formula  system  method  remark  result
normal As–As bond in the vicinity of the In<sub>0.5</sub>Ga<sub>0.5</sub>As(001)/Al<sub>2</sub>O<sub>3</sub> interface (In<sub>0.5</sub>Ga<sub>0.5</sub>As with As termination)  1.2 Å into the In0.5Ga0.5As from interface 1, the upper As-terminated (001) face of In0.5Ga0.5As against Al2O3, total charge 0, reaction: among the atoms of As-As + H2, a step that breaks As-As and H-H and forms As-H and As-H  r²SCAN + harmonic transition-state theory  one path at one site in one model; a more direct path may be much lower; only H's modes are counted, with one too many at the saddle; no tunnelling; not checked against measurements  k<sub>H</sub>/k<sub>D</sub> for the forward reaction at 125 °C 2.0; k<sub>H</sub>/k<sub>D</sub> for the forward reaction at 400 °C 1.6; reverse H/D kinetic isotope effect at 125 °C 1.8; reverse H/D kinetic isotope effect at 400 °C 1.3
an O vacancy near the interface of amorphous Al2O3 on amorphous InGa3Zn2O8  1.3 Å into the amorphous Al2O3 from interface 2, total charge 0, reaction: the O vacancy + H2 → 2 H on its cations  r²SCAN + harmonic transition-state theory  one path at one site in one model; only H's modes are counted; no tunnelling; not checked against measurements  k<sub>H</sub>/k<sub>D</sub> for the forward reaction at 125 °C 3.0; k<sub>H</sub>/k<sub>D</sub> for the forward reaction at 400 °C 2.3; reverse H/D kinetic isotope effect at 125 °C 1.9; reverse H/D kinetic isotope effect at 400 °C 1.6
near-interface oxygen vacancy in a-Al<sub>2</sub>O<sub>3</sub>/a-InGaZnO<sub>4</sub>  5.1 Å into the amorphous Al2O3 from interface 1, total charge +2, reaction: H in the O vacancy + H on a nearby anion → the vacancy + H2  r²SCAN + harmonic transition-state theory  one path at one site in one model; only H's modes are counted; no tunnelling; not checked against measurements  k<sub>H</sub>/k<sub>D</sub> for the forward reaction at 125 °C 3.2; k<sub>H</sub>/k<sub>D</sub> for the forward reaction at 400 °C 2.2; reverse H/D kinetic isotope effect at 125 °C 1.9; reverse H/D kinetic isotope effect at 400 °C 1.9
dangling bond on a Si atom bound to one other Si and two O atoms in the vicinity of the SiO<sub>2</sub> interface on (110) Si<sub>0.75</sub>Ge<sub>0.25</sub> pseudomorphic to Si  1.4 Å into the amorphous SiO2 from interface 1, total charge 0, reaction: Si• + H2 → Si-H + H  r²SCAN + harmonic transition-state theory  one path at one site in one model; the released atom ends up bonded, not free; only H's modes are counted; no tunnelling; the same calculation in HSE06 missed its lab check  k<sub>H</sub>/k<sub>D</sub> for the forward reaction at 125 °C 4.2; k<sub>H</sub>/k<sub>D</sub> for the forward reaction at 400 °C 2.8; reverse H/D kinetic isotope effect at 125 °C 2.9; reverse H/D kinetic isotope effect at 400 °C 1.9
host-network oxygen near the interface of a-InGaZnO<sub>4</sub> covered by a-HfO<sub>2</sub>  2.8 Å into the amorphous InGaZnO4 from interface 2, total charge +1, reaction: O-H → H on another O, sought towards the channel's middle  r²SCAN + harmonic transition-state theory  one path at one site in one model; only H's modes are counted; no tunnelling; not checked against measurements  k<sub>H</sub>/k<sub>D</sub> for the forward reaction at 125 °C 3.7; k<sub>H</sub>/k<sub>D</sub> for the forward reaction at 400 °C 2.4
near-interfacial As-centered dangling bond (back-bond atoms: 2 Ga) in Al<sub>2</sub>O<sub>3</sub>-covered, As-terminated GaAs(001)  0.7 Å into the GaAs from interface 1, the upper As-terminated (001) face of GaAs against Al2O3, total charge 0, reaction: among the atoms of As• + HF, a step that breaks As-As, O-Al and F-H and forms As-H, As-As and Al-F  r²SCAN + harmonic transition-state theory  one path at one site in one model; a more direct path may be much lower; may include a change elsewhere in the stack; the start was held apart, and is no minimum; only H's modes are counted; no tunnelling; not checked against measurements  k<sub>H</sub>/k<sub>D</sub> for the forward reaction at 125 °C 1.2; k<sub>H</sub>/k<sub>D</sub> for the forward reaction at 400 °C 1.2
Si dangling bond backed by two O and one Si near the SiO<sub>2</sub>/Si(111) interface  1.4 Å into the amorphous SiO2 from interface 1, total charge +1, reaction: Si-H + H on an anion → bare Si + H2  r²SCAN + harmonic transition-state theory  one path at one site in one model; the reactants have a lower arrangement; only H's modes are counted; no tunnelling; the same calculation in HSE06 missed its lab check  k<sub>H</sub>/k<sub>D</sub> for the forward reaction at 125 °C 5.1; k<sub>H</sub>/k<sub>D</sub> for the forward reaction at 400 °C 2.8
V_N near the h-BN/1L-WSe<sub>2</sub> interface  1.9 Å into the h-BN from interface 1, total charge +1, reaction: the N vacancy + H2 → 2 H on its cations  r²SCAN+rVV10 + harmonic transition-state theory  one path at one site in one model; an end point may not be fully relaxed; may include a change elsewhere in the stack; only H's modes are counted; no tunnelling; not checked against measurements  k<sub>H</sub>/k<sub>D</sub> for the forward reaction at 125 °C 1.3; k<sub>H</sub>/k<sub>D</sub> for the forward reaction at 400 °C 1.6; reverse H/D kinetic isotope effect at 125 °C 1.8; reverse H/D kinetic isotope effect at 400 °C 1.5
near-interface oxygen vacancy in a-HfO<sub>2</sub>/a-In<sub>2</sub>O<sub>3</sub>  2.0 Å into the amorphous HfO2 from interface 1, total charge +1, reaction: H in the O vacancy → the vacancy + H on a nearby anion  r²SCAN + harmonic transition-state theory  one path at one site in one model; only H's modes are counted; no tunnelling; not checked against measurements  k<sub>H</sub>/k<sub>D</sub> for the forward reaction at 125 °C 1.9; k<sub>H</sub>/k<sub>D</sub> for the forward reaction at 400 °C 1.6
a Si dangling bond (backed by two C and one N) near the interface of nitrided SiO2 on 4H-SiC(11-20)  0.6 Å into the 4H-SiC from interface 1, total charge 0, reaction: Si-H → bare Si + H in a nearby bond  r²SCAN + harmonic transition-state theory  one path at one site in one model; the bonds that change differ from those named; only H's modes are counted; no tunnelling; the same calculation in HSE06 missed its lab check  k<sub>H</sub>/k<sub>D</sub> for the forward reaction at 125 °C 1.8; k<sub>H</sub>/k<sub>D</sub> for the forward reaction at 400 °C 1.6; reverse H/D kinetic isotope effect at 125 °C 2.4; reverse H/D kinetic isotope effect at 400 °C 1.9
near-interface oxygen vacancy in a-ZrO<sub>2</sub>/a-SiO<sub>2</sub>  2.0 Å into the amorphous ZrO2 from interface 1, total charge +1, reaction: H in the O vacancy → the vacancy + H on a nearby anion  r²SCAN + harmonic transition-state theory  one path at one site in one model; only H's modes are counted; no tunnelling; not checked against measurements  k<sub>H</sub>/k<sub>D</sub> for the forward reaction at 125 °C 1.8; k<sub>H</sub>/k<sub>D</sub> for the forward reaction at 400 °C 1.6
an O vacancy near the interface of amorphous Al2O3 on amorphous InGaZn4O7  0.2 Å into the amorphous Al2O3 from interface 1, total charge +1, reaction: H in the O vacancy → the vacancy + H on a nearby anion  r²SCAN + harmonic transition-state theory  one path at one site in one model; may include a change elsewhere in the stack; only H's modes are counted; no tunnelling; not checked against measurements  k<sub>H</sub>/k<sub>D</sub> for the forward reaction at 125 °C 1.8; k<sub>H</sub>/k<sub>D</sub> for the forward reaction at 400 °C 1.6; reverse H/D kinetic isotope effect at 125 °C 5.0; reverse H/D kinetic isotope effect at 400 °C 2.7
near-interface Ga dangling bond with three N back-bonds at Al<sub>2</sub>O<sub>3</sub>/Al<sub>0.25</sub>Ga<sub>0.75</sub>N(0001)  0.9 Å into the Al0.25Ga0.75N from interface 1, the Ga face, (0001), of Al0.25Ga0.75N against Al2O3, total charge 0, reaction: Ga-H + HF → Ga-F + H2  r²SCAN + harmonic transition-state theory  one path at one site in one model; an end point may not be fully relaxed; only H's modes are counted, with one too many at the saddle; no tunnelling; not checked against measurements  k<sub>H</sub>/k<sub>D</sub> for the forward reaction at 125 °C 1.4; k<sub>H</sub>/k<sub>D</sub> for the forward reaction at 400 °C 1.1
near-interface oxygen vacancy in a-HfO<sub>2</sub>/a-In<sub>3</sub>GaZn<sub>2</sub>O<sub>8</sub>  6.3 Å into the amorphous In3GaZn2O8 from interface 2, total charge 0, reaction: the O vacancy + H2 → 2 H on its cations  r²SCAN + harmonic transition-state theory  one path at one site in one model; may include a change elsewhere in the stack; only H's modes are counted; no tunnelling; not checked against measurements  k<sub>H</sub>/k<sub>D</sub> for the forward reaction at 125 °C 2.7; k<sub>H</sub>/k<sub>D</sub> for the forward reaction at 400 °C 2.2; reverse H/D kinetic isotope effect at 125 °C 1.8; reverse H/D kinetic isotope effect at 400 °C 1.6
O-vacancy defect near the interface between SiO<sub>2</sub> and GaN(1-100)  0.7 Å into the amorphous SiO2 from interface 1, total charge +1, reaction: H in the O vacancy → the vacancy + H on a nearby anion  r²SCAN + harmonic transition-state theory  one path at one site in one model; only H's modes are counted; no tunnelling; not checked against measurements  k<sub>H</sub>/k<sub>D</sub> for the forward reaction at 125 °C 2.4; k<sub>H</sub>/k<sub>D</sub> for the forward reaction at 400 °C 1.8; reverse H/D kinetic isotope effect at 125 °C 4.4; reverse H/D kinetic isotope effect at 400 °C 2.5
threefold-coordinated Ge atom with one dangling bond and three O neighbours, near the interface between GeO<sub>2</sub> and Ge(001)  3.7 Å into the amorphous GeO2 from interface 2, total charge 0, reaction: Ge-H + H′2 → Ge-H′ + HH′  r²SCAN + harmonic transition-state theory  one path at one site in one model; only H's modes are counted; no tunnelling; not checked against measurements  k<sub>H</sub>/k<sub>D</sub> for the forward reaction at 125 °C 2.0; k<sub>H</sub>/k<sub>D</sub> for the forward reaction at 400 °C 2.0